Calculated properties

formula  space group  system  method  remark  equilibrium charge state q at the dislocation core for EF = E_VBM + Eg/2 [e]  most stable charge state in the bulk with the Fermi level at mid-gap [e]
elemental silicon (Si)  Fd-3m  interstitial sulfur atom at a 90° Shockley partial dislocation, Burgers vector 1/6⟨112⟩, line along ⟨110⟩, glide plane (111), core structure: glide set, with the single-period reconstruction, one defect per 15.4 Å of line  HSE06 on r²SCAN geometries  not checked against measurements  0.00  0.00